Calculated properties

With MACE-MPA-0 (machine-learned potential), we obtain for CuPdP [P4/nmm] (remark: without LO-TO splitting) a highest-frequency Γ mode without LO–TO splitting of 314 cm-1.
Calculations on Ti₂VC₃ [Immm] with HISS yield an electronic DOS in a window of about ±0.2 eV centered on the Fermi energy of 0.225 states/eV per atom, a G_Hill of 236.9 GPa, a VRH-averaged elastic modulus E of 568.9 GPa, a VRH Poisson's ratio of 0.201, a polycrystalline P-wave velocity of 10.83 km s⁻¹ and a polycrystalline shear wave velocity of 6.628 km s⁻¹.